Task: estimate the r²SCAN result for GeMn3N2 (space group P63/mmc, hexagonal).
Answer: ΔEf -0.37 eV per atom

Task: estimate the PET-MAD-S 1.6+D3(BJ) (machine-learned potential) result for cesium hexafluorostannate(IV) (space group Fm-3m, cubic).
Answer: ΔEf -3.04 eV per atom

Task: estimate the HSE06 result for Mo2NiTa (space group R-3m, rhombohedral) (remark: doubtful: it includes the strain energy of another functional's geometry).
Answer: ΔEf 0.41 eV per atom

Q: What does MS2 give for Nb7Si (space group I4/mmm, tetragonal)?
A: The ΔEf is -0.06 eV per atom.

Task: estimate the r²SCAN result for lithium metathiogermanate (space group Imm2, orthorhombic) (remark: doubtful: it includes the strain energy of another functional's geometry).
Answer: ΔEf -1.04 eV per atom

Task: estimate the LDA result for BHf4P3 (space group Pm-3m, cubic) (remark: doubtful: it includes the strain energy of another functional's geometry).
Answer: ΔEf -1.11 eV per atom

Task: estimate the AM05 result for Cu4Hf3Ta (space group P4/mmm, tetragonal) (remark: doubtful: it includes the strain energy of another functional's geometry).
Answer: ΔEf -0.01 eV per atom

Task: estimate the HSE06 result for GeRbTe2 (space group I4/mcm, tetragonal) (remark: doubtful: it includes the strain energy of another functional's geometry).
Answer: ΔEf -0.50 eV per atom

Q: What does PET-MAD-S 1.6+D3(BJ) (machine-learned potential) give for B2Br5Cl (space group Pm, monoclinic)?
A: The ΔEf is -0.85 eV per atom.

Q: What does PET-OMat-S (machine-learned potential) give for Fe2AlS2 (space group I4/mmm)?
A: The ΔEf is -0.17 eV per atom.

Q: What does GGA-PBEsol give for Co8Ru (space group I4/mmm, tetragonal)?
A: The ΔEf is 0.10 eV per atom.

Task: estimate the PET-OMat-S (machine-learned potential) result for GeLi2PbS3Se (space group Cmc21, orthorhombic) (Cm order with 39% unlike pairs).
Answer: ΔEf -0.80 eV per atom